Computed values

Crystal & Symmetry & Case & Functional & Remark & Result \\
\hline
the aqueous cleavage of the Si-O bond of Si(OH)3-OB(OH)2 (a cluster model of borosilicate glass) by H3PO4 & - & 3 further explicit waters, etchant at 1 mol/L, associative path & ωB97M-V/SMD//B3LYP-D4 & this method missed its lab check & overall free-energy barrier ΔG‡ (25 °C, largest climb from the reactants or any earlier minimum) 62.3 kJ/mol; common logarithm of the transition-state theory (TST) rate per bond per second in 1 molar etchant at 25 °C 1.9; log10 of the bimolecular Eyring rate constant per bond (L mol⁻¹ s⁻¹, 25 °C, dilute limit) 1.9 \\
reaction CoBr(CO)3(g) + e⁻ → CoBr(CO)2⁻(g) + CO(g) & - & - & B2GP-PLYP-D3(BJ)//ωB97X-D3(BJ) & not checked against measurements; a ground state's spin is unsure & reaction threshold energy from thermochemistry at 0 K -0.37 eV \\
L21 Ni2CuSb & - & r2SCAN-optimized geometry & r2SCAN meta-GGA & the lattice has imaginary phonons at 295 K in one or more functionals & ⟨v_F⟩ 6.93 ×10⁵ m/s \\
V_O in a-In-Ga-Zn-O (In:Ga:Zn = 2:1:1) & - & 171-atom supercell, sample 7 & DD-PBE0 + transition-state theory with r²SCAN prefactors & a learned potential made the glass; not checked against measurements; corrected for the glass's own relaxation & common logarithm of the defect's effective diffusion coefficient in cm² s⁻¹, 100 °C, E_F = E_C, trapping at charge 0 included -20.5; common logarithm of the defect's effective diffusion coefficient in cm² s⁻¹, 200 °C, E_F = E_C, trapping at charge 0 included -16.3; common logarithm of the defect's effective diffusion coefficient in cm² s⁻¹, 300 °C, E_F = E_C, trapping at charge 0 included -13.6; common logarithm of the defect's effective diffusion coefficient in cm² s⁻¹, 400 °C, E_F = E_C, trapping at charge 0 included -11.8 \\
CHCHO(ads) → C2H2(ads) + O(ads) on the Mo(321) surface & - & - & rev-vdW-DF2 & this method missed its lab check & activation barrier relative to the adsorbed reactant 0.29 eV \\
the reactant complex of the gas-phase addition MoO2Br2 + N2H4 → MoO(NH2NH)(OH)Br2 & - & singlet & r²SCAN-D4//ωB97X-D3(BJ) & not checked against measurements & enthalpy relative to the separated reactants at 298 K -84.6 kJ/mol \\
pseudomorphic Co on TiN(111), with a full layer of O in the places of the next N & - & 1 monolayer & r²SCAN+rVV10 & an idealized termination & surface work function 4.74 eV; closest film–substrate contact to O, first film layer 1.95 Å; mean Bader charge per first-layer atom 0.28 e; top-layer spin magnetic moment per atom (Hirshfeld, absolute value) 2.31 Bohr magnetons; E_d − E_F of the surface layer -1.51 eV \\
CO2 adsorbed on bare Cu(111) & - & coverage 1.14 per nm², intact & r²SCAN+rVV10 & - & total Bader charge summed over the adsorbate atoms, net of nuclear charge -0.05 e; ΔWF on adsorption -0.13 eV \\
baddeleyite-type HfO2 & - & copper incorporated on the hafnium sublattice (CuHf), most stable geometry for each charge state & HSE06 hybrid DFT & the spin is unsure; the supercell may bias an open shell's anisotropy; not checked against measurements & change in defect formation energy at -1.5% volumetric strain under hydrostatic deformation, charge state -1, Fermi level at the VBM -32 meV; change in defect formation energy at +1.5% volumetric strain under hydrostatic deformation, charge state -1, Fermi level at the VBM 48 meV; ΔE_form (-2% biaxial strain, (001) plane, q = -1, E_F at VBM) -136 meV; ΔE_form (+2% biaxial strain, (001) plane, q = -1, E_F at VBM) 107 meV; change in defect formation energy at -1% strain under uniaxial stress along [100], charge state -1, Fermi level at the VBM 25 meV; change in defect formation energy at +1% strain under uniaxial stress along [100], charge state -1, Fermi level at the VBM -22 meV \\
rutile GeO2 & P4_2/mnm, #136 & silicon incorporated on the germanium sublattice (SiGe), charge state 0 & r2SCAN meta-GGA & such values missed their lab check & average change in oxygen 1s binding energy from its perfect-crystal value for 6 atoms 1.8 Å from the defect center (initial-state approximation) -0.08 eV; average change in germanium 2p binding energy from its perfect-crystal value for 2 atoms 2.8 Å from the defect center (initial-state approximation) 0.05 eV; average change in oxygen 1s binding energy from its perfect-crystal value for 4 atoms 3.4 Å from the defect center (initial-state approximation) -0.01 eV; average change in germanium 2p binding energy from its perfect-crystal value for 3 atoms 3.4 Å from the defect center (initial-state approximation) 0.00 eV; average change in oxygen 1s binding energy from its perfect-crystal value for 2 atoms 5.2 Å from the defect center (initial-state approximation) -0.06 eV \\
gas-phase dissociative ionization e⁻ + BuPO3H2 → CH3CHCH2CH2P(O)(OH)2⁺ (rearranged) + H + 2 e⁻ & - & parent molecule: butylphosphonic acid & PBE0-D3(BJ)//ωB97X-D3(BJ) & not checked against measurements & reaction threshold energy from thermochemistry at 0 K 9.60 eV \\
oxygen interstitial (O_i) in amorphous Ga-Zn oxide with Ga:Zn = 5:1 & - & at a site where it rests at charge 0 as a peroxide ion, with O bonded to Ga at 1.87 Å, and O bonded to Ga at 1.87 Å, Ga at 2.11 Å, Fermi level at the conduction band minimum, against ½O2 & DD-PBE0 & a learned potential made the glass; not checked against measurements, and a related check on crystals missed; one site in one model; includes a lasting rearrangement of the glass & formation energy at charge -2 -3.51 eV \\
a-Si3N4 slab terminated by NH2 (4.3 nm⁻²) and NH (4.3 nm⁻²) & - & reaction N-H* + RuCp2 → N-Ru(C5H5)* + CpH (RuCp2 = bis(cyclopentadienyl)ruthenium) at a full inhibitor layer of acetylacetone (enol) (bound by Hacac + NH2* → C5H7O2* + NH3; 3.4 per nm²), 1.16 nm² surface unit cell, gas-phase pressure of 10 Pa & transition-state theory on r²SCAN+rVV10 & not checked against measurements; from a constrained structure, not a true saddle; its edge-sharing tetrahedra may be unusually reactive; one patch of a glass that a learned potential made; the slab has a lower form; with estimated vibrations & Arrhenius activation energy of the surface reaction starting from the adsorbed state at 250 °C 6.13 eV; log₁₀ of the Arrhenius prefactor for the surface reaction starting from the adsorbed state, in s⁻¹, at 250 °C 11.8; log10 of the first-order rate constant for reaction of the adsorbed species, in s⁻¹, at 250 °C -47.2; log10 of the reaction probability per impingement at T = 250 °C -58.5 \\
the gas-phase dissociation RuS2⁺ (rearranged) → RuS + S⁺ & - & - & ωB97M-V//ωB97X-D3(BJ) & not checked against measurements; unsure, as CCSD(T) disagrees; spin-contaminated & dissociation energy (T = 0 K) 6.43 eV \\
HCO adsorbed on the Ir(111) surface & - & - & rev-vdW-DF2 & this method missed its lab check & formation energy relative to CH4(g), H2O(g) and H2(g) 1.14 eV \\
La on Si's site in a stack of amorphous SiO2 between Mo(110) electrodes with 1.8 more O per nm² & - & 7.2 Å from the electrode's outer plane at interface 1, in the amorphous SiO2, at a site bonded to 4 O, 8.9×10¹³ per cm² & r2SCAN meta-GGA & one site in one model & defect-induced gain in Bader electrons of the electrode 0.00; Bader charge of the La atom 2.22 e; shortest bond length of the La atom, to O 2.15 Å \\